Calculated properties

Compound, Case, Functional, Remark, Mean length of the stretching bonds [Å]
"NH2/NH-terminated β-Si3N4(0001) (6.0 NH2 nm⁻², 6.0 NH nm⁻²)", "band of the Ru-C stretch of CH bonded to two C and Ru (2 modes per cell) at the reacting site after the step N-H* + RuCp2 → N-Ru(C5H5)* + CpH, computational cell 1.5 nm² in area", rev-vdW-DF2, the product may have lower forms, 2.123
"hydroxylated α-cristobalite SiO2(101) (single silanols, 4.9 OH/nm²)", "band of the Si-O stretch of OH bonded to Si (mixed with the bend of OH bonded to Si; motion of the slab's own bonds; the lower in wavenumber of 2 such; 2 modes per cell) at the reacting site after the step O-HfBr3* + H2O → O-HfBr2(OH)* + HBr (earlier: HfBr4 binds at O-H and loses Br as HBr), computational cell 1.6 nm² in area", rev-vdW-DF2, the product may have lower forms, 1.650
otherwise H-covered Si(001)-2×1, "band of the antisymmetric Si-C stretch of C bonded to four Si (mixed with the rock of SiH3 bonded to C; the higher in wavenumber of 2 such; 2 modes per cell) at the reacting site after the step Si2H6(g) → SiH3* + SiH3* (at the two atoms of one dimer (bare Si and bare C)), 2.4 nm² cell", DFT (PBEsol), the product may have lower forms, 1.968
"Ru(0001), with a quarter layer of O in hcp hollows (2×2)", "band of the symmetric Pt-C stretch of CH3 bonded to Pt (one mode per cell) at the reacting site after the step Pt(MeCp)Me3 → C9H15Pt* + H* (Pt(MeCp)Me3 dissociates at a C-H bond of the ring's methyl), 1.0 nm² cell", rev-vdW-DF2, the product may have lower forms, 2.065